DFT results

monoclinic Rb2Ag2GeS4 (space group C2/c), Na_Ag center (site 1 of 2), 1 in 8 by HSE06 hybrid DFT (remark: doubtful: it includes the strain energy of another functional's geometry) → ΔE_sub -1.4 eV
monoclinic Zr2TiS6 (space group C2/m), 2D form, 2 layers by HSE06+D3 → conduction band minimum below the vacuum level 5.3 eV
monoclinic Ti4CoIr3Ge4 (space group Pm) by r2SCAN meta-GGA → crystal density 10.43 g/cm³, nearest-neighbor distance averaged over all atoms 2.492 Å, a 6.273 Å, lattice parameter b 3.894 Å, c-axis length 7.287 Å, β angle of the conventional unit cell 90.17 °
hexagonal Hf2TlC (space group P6_3/mmc), B_C center, 1 in 8 by vdW-DF-C09 → DOS near E_F (about ±0.4 eV) 0.310 states/eV per atom